PBEsol+U+V (each end's U and V by linear response) run on tavorite-type LiV(PO₄)(OH) finished: PBEsol+U+V average voltage for complete lithium deintercalation = 4.19 V